Simulation summary

[r2SCAN] Ga5 Zr3 (space group Cmcm), (110)-oriented surface, 11.0 Å thick: specific surface energy = 1.69 J/m^2
[SevenNet-0 (machine-learned potential)] Co2NiAl5 (space group I4mm), (100) surface, 9.9 Å film: specific surface energy = 1.10 J/m^2